Calculated properties

NiFe3S6 (space group R-3, no. 148) by PET-OMat-S (machine-learned potential) → lowest optical-branch frequency at the BZ center (negative for an imaginary mode) -108.7 1/cm